Simulation summary

At the PBEsol on HSE06 geometries level, Be on C's site next to a vacancy of C in C (Fd-3m) (charge -2, spin 1, about C3v symmetry) shows a total beryllium spin population of 0.01 electrons and a total carbon spin population of 1.99 electrons.
According to HSE06, the Be(Ga)-Ti(Ga) associate in monoclinic Ga2O3 (net charge +1, spin state S = 1/2, lattice sites: Ga (4 × O, d_avg = 1.84 Å) and Ga (6 × O, d_avg = 2.00 Å), symmetry ~Cs) has a total beryllium spin population of -0.01 electrons, a total gallium spin population of -0.01 electrons, a total oxygen spin population of 1.02 electrons and a total titanium spin population of 0.00 electrons.
At the r2SCAN on HSE06 geometries level, Be(Si) in 3C-SiC (3C polytype, q = -1, S = 1/2, near-C3v symmetry) shows a total beryllium spin population of 0.05 electrons, a total carbon spin population of 0.91 electrons and a total silicon spin population of 0.04 electrons.
At the HSE06 level, the Be(Ga)-Mn(Ga) associate in wurtzite GaN (P63mc) (net charge -1, S = 2 spin state, roughly Cs-symmetric) shows a total beryllium spin population of 0.01 electrons, a total gallium spin population of 0.09 electrons, a total manganese spin population of 3.85 electrons and a total nitrogen spin population of 0.05 electrons.